Computed values

DFT-r2SCAN predicts that K$_{2}$AgAuSe$_{2}$ [P$\bar{6}$m2, no. 187] has a shear modulus (Hill average) of 16.51 GPa, a Young's modulus (Hill average) of 42.70 GPa, an elastic constant C11 of 86.38 GPa, an elastic constant C12 of 52.62 GPa, an elastic constant C13 of 13.38 GPa and an elastic constant C33 of 33.63 GPa.
MACE-MPA-0 (machine-learned potential) gives Sc$_{4}$SnBiTe$_{2}$ [P2/m, no. 10] a shear modulus (Hill average) of 34.38 GPa, a Young's modulus (Hill average) of 86.48 GPa, a Poisson's ratio (Hill average) of 0.258, a longitudinal speed of sound in a polycrystal of 4.174 km/s, a transverse speed of sound in a polycrystal of 2.385 km/s and an elastic Debye temperature of 265.7 K.
MACE-MPA-0 (machine-learned potential) predicts that ScInO$_{3}$ [R$\bar{3}$, no. 148] has a shear modulus (Hill average) of 57.47 GPa, a Young's modulus (Hill average) of 148.8 GPa, an elastic constant C11 of 250.7 GPa, an elastic constant C12 of 105.5 GPa, an elastic constant C13 of 65.32 GPa and an elastic constant C33 of 157.0 GPa.
PET-OMat-S (machine-learned potential) gives CrIr$_{2}$Rh [P4/mmm, no. 123] a shear modulus (Hill average) of 188.4 GPa, a Young's modulus (Hill average) of 461.4 GPa, an elastic constant C11 of 461.3 GPa, an elastic constant C12 of 192.4 GPa, an elastic constant C13 of 189.4 GPa and an elastic constant C33 of 445.1 GPa.